Calculated properties

Q: What does r2SCAN+rVV10 give for single Co atom on free-standing ML 1H-WSe2 with an in-plane Se divacancy, both vacancies in the top face at adjacent sites (adsorbed state for incidence from below)?
A: The q_Bader(Co) is 0.50 e, the Hirshfeld spin population of Co, N↑ − N↓ is 1.72 μB, the total magnetization is 1 μB, the shortest Co–Se interatomic distance is 2.27 Å and the shortest Co–W interatomic distance is 2.65 Å.

Task: estimate the r2SCAN meta-GGA result for interstitial Co diffusion in tetragonal TiTaN2 (I4_1/amd, #141) (ordered alloy).
Answer: Bader charge of Co in the lowest-energy configuration 0.14 e, local magnetic moment on Co in the most stable configuration 0.0 μB, defect relaxation volume in the ground state 16.0 Å3, d_min(Co-N) in the lowest-energy configuration 1.86 Å and d_min(Co-Ti) in the lowest-energy configuration 2.09 Å

Q: What does r2SCAN on r2SCAN+rVV10 geometries give for a surface Co atom (bonded to H and 7 Si; 0.6 Å below the adsorbate-free surface's top heavy atom) beside reacted H2Se (split into HSe (on Co and Si) and H (on Co)) on bare CoSi2(111), ending in a Si-Co-Si trilayer (coverage 0.91 per nm²) (remark: other products may be lower)?
A: The ground-state Bader charge of Co is -0.95 e and the net Bader charge of the core-ionized cobalt atom, core-hole charge included is -0.70 e.

Q: What does r2SCAN on r2SCAN+rVV10 geometries give for a surface Co atom (bonded to 9 Co, and to Mo of the adsorbate; 0.2 Å below the adsorbate-free surface's top heavy atom) beside the adsorbed product of the step MoOCl4 → MoOCl3* + Cl* on clean Co(0001) (adsorbed at an areal density of 1.19/nm²) (remark: the product may have lower forms)?
A: The ground-state Bader charge of Co is -0.17 e, the net Bader charge of the core-ionized cobalt atom, core-hole charge included is -0.23 e, the on-site spin magnetic moment μs of Co (ground state, no core hole) is 1.40 μB and the local spin moment of Co in the presence of the core hole is 0.18 μB.

Task: estimate the r2SCAN meta-GGA result for Co on Cu's site at the top of the slip by 1/2[1-10] on (110) in cubic Cu (Fm-3m, #225).
Answer: Bader charge of Co at the site nearest the fault plane 0.19 e, distance between cobalt and its closest atom, for Co on the site nearest the fault plane 2.343 Å, QTAIM charge of Co at a site remote from the fault 0.19 e, Co nearest-neighbour distance far from the fault plane 2.53 Å and V_rel (far from the fault) 0.5 Å3

Task: estimate the r2SCAN+rVV10 result for Co adatom on a free-standing 1T-PtS2 monolayer with a nearest-neighbour S divacancy across the layer, one vacancy in the top and one in the bottom face (as adsorbed).
Answer: q_Bader(Co) 0.58 e, Hirshfeld spin population of Co, N↑ − N↓ 1.87 μB, total magnetization 1 μB and shortest Co–Pt interatomic distance 2.40 Å

Q: What does r2SCAN meta-GGA give for Co on Pt's site at the top of the slip by 1/6[11-2] on (111) in cubic Pt (Fm-3m, #225) (remark: this method probably overstates the magnetism)?
A: The Bader charge of Co at the site nearest the fault plane is 0.80 e, the distance between cobalt and its closest atom, for Co on the site nearest the fault plane is 2.733 Å, the QTAIM charge of Co at a site remote from the fault is 0.80 e, the Co nearest-neighbour distance far from the fault plane is 2.735 Å and the V_rel (far from the fault) is -2.8 Å3.

Q: What does r2SCAN meta-GGA give for Co diffusing by the vacancy mechanism in hexagonal TiB2 (P6/mmm, #191) (occupying the Ti lattice site, associated with a missing Ti atom)?
A: The Bader charge of Co in the lowest-energy configuration is 0.68 e, the local magnetic moment on Co in the most stable configuration is 1.83 μB, the defect relaxation volume in the ground state is -3.3 Å3, the d_min(Co-B) in the lowest-energy configuration is 2.33 Å and the d_min(Co-Ti) in the lowest-energy configuration is 2.98 Å.

Q: What does r2SCAN+rVV10 give for one Co atom on substrate-free monolayer 1H-WS2 with a W-centred vacancy including three of its first-shell S atoms (cut from the top face) (adsorbed from above)?
A: The q_Bader(Co) is 0.49 e, the Hirshfeld spin population of Co, N↑ − N↓ is 1.74 μB, the total magnetization is 3 μB, the shortest Co–S interatomic distance is 2.20 Å and the shortest Co–W interatomic distance is 3.05 Å.

Task: estimate the r2SCAN meta-GGA result for Co on C's site in WC (P-6m2).
Answer: Co Bader charge -0.50 e, μ(Co) 0.0 μB, relaxation volume ΔV_rel 8.5 Å3, d_min(Co-W) 2.22 Å and d_min(Co-C) 2.47 Å

Task: estimate the r2SCAN+rVV10 result for a single Co adatom on free-standing pristine monolayer h-BN under 2% biaxial tensile strain (as adsorbed).
Answer: q_Bader(Co) 0.13 e, Hirshfeld spin population of Co, N↑ − N↓ 2.78 μB, total magnetization 3 μB, shortest Co–B interatomic distance 2.33 Å and shortest Co–N interatomic distance 2.34 Å

Q: What does r2SCAN meta-GGA give for Co diffusing by the vacancy mechanism in trigonal Nb2N (P-31m, #162) (occupying the Nb lattice site, associated with a missing Nb atom)?
A: The Bader charge of Co in the lowest-energy configuration is 0.20 e, the local magnetic moment on Co in the most stable configuration is 1.62 μB, the defect relaxation volume in the ground state is -8.5 Å3 and the d_min(Co-N) in the lowest-energy configuration is 2.03 Å.